Computed values

[r2SCAN+U] MgMn(SeO4)2 in I-4m2, No. 119: frequency of the highest phonon mode = 953 cm-1, maximum ω_LO(Γ) = 949 cm-1, phonon band centre = 385 cm-1, Debye temperature Θ_D based on the mean phonon frequency ⟨ω⟩ = 738 K, maximum phonon gap = 324 cm-1, zero-point energy (ZPE) = 71.5 meV per atom
[r²SCAN] K3DySi2O7 in P6_3/mcm, No. 193: frequency of the highest phonon mode = 1060 cm-1, phonon band centre = 377 cm-1, Debye temperature Θ_D based on the mean phonon frequency ⟨ω⟩ = 722 K, maximum phonon gap = 176 cm-1, zero-point energy (ZPE) = 70.0 meV per atom, gravimetric heat capacity at constant volume (298 K) = 0.540 J g⁻¹ K⁻¹
[r2SCAN+U] calcium nickel oxide (Ca3Ni2O7) in Cmc2_1, No. 36 (remark: may be too low, without LO-TO splitting): frequency of the highest phonon mode = 573 cm-1
[r²SCAN] platinum indium silicide (Pt5InSi) in P4/mmm, No. 123: frequency of the highest phonon mode = 367 cm-1, phonon band centre = 145 cm-1, Debye temperature Θ_D based on the mean phonon frequency ⟨ω⟩ = 278 K, maximum phonon gap = 135 cm-1, zero-point energy (ZPE) = 27.0 meV per atom, gravimetric heat capacity at constant volume (298 K) = 0.148 J g⁻¹ K⁻¹